crystal & space group & theory & result \\
\hline
CaMgGa₆B₂ & #156 & r2SCAN & integrated solar absorptance A_sol of an optically flat surface 18 %; plasmonic FOM (−Re ε/Im ε) at 633 nm 1.02; reflectance at 633 nm 82 %; T_vis (daylight, 10 nm thick film) 12 %; difference in reflectivity between polarization directions at a wavelength of 633 nm 11 points \\
HoLuO₃ & #62 & r2SCAN & volume 13.3 Å^3/atom \\
Y₃H₂ & #194 & r2SCAN+rVV10 & density 4.35 g cm⁻³; E_hull (compound itself excluded from the hull) 19 meV atom⁻¹; cohesive energy 4.02 eV atom⁻¹; DOS(E_F) 0.53 per eV per atom \\
CsN3 & C2/m & r2SCAN+rVV10 & static relative permittivity 6.0 \\
CuAuH₂S₂ & #13 & r2SCAN+D4 & static relative permittivity 6.0 \\
KTh2Te6 & I4/mmm & r2SCAN, from the optical spectrum & intraband plasma frequency 4.35 eV \\
NaMnBi & #129 & r2SCANh & electronic band gap (r2SCANh hybrid meta-GGA) 1.30 eV; ΔE_g (smallest vertical gap minus band gap, r²SCANh) 0.04 eV \\
Cd₂BeSi₂O₇ & #113 & an optimally tuned hybrid (PBE-based, with a spin-orbit correction) & min. direct gap minus E_g (optimally tuned hybrid DFT) 0.12 eV \\
Mg₂SbN & #194 & r2SCAN+rVV10 & volume 16.5 Å^3/atom \\
ScTi₂O₃ & #189 & r2SCAN & density 4.85 g cm⁻³; cohesive energy 6.47 eV atom⁻¹; DOS(E_F) 0.34 per eV per atom \\
Li2GeS3 & Cmc21 & HSE06 & calculated minimum vertical gap between the valence and conduction bands 2.29 eV \\
Zn₂PdBr₆ & #5 & r2SCAN+rVV10 & density 4.61 g cm⁻³; E_hull (compound itself excluded from the hull) 76 meV atom⁻¹; cohesive energy 2.59 eV atom⁻¹ \\